We ran r2SCAN+rVV10 on a surface Si atom (bonded to 3 Si, and to N of the adsorbate; 0.5 Å below the adsorbate-free surface's top heavy atom) beside intact adsorbed EtNH2 on bare Si(100), with buckled dimers (p(2×2)) (coverage 0.85 per nm²) and found that its shortest bond length Si-Si is 2.36 Å, its longest bond length Si-Si is 2.41 Å and its bond length Si-N (to the adsorbate) is 1.93 Å.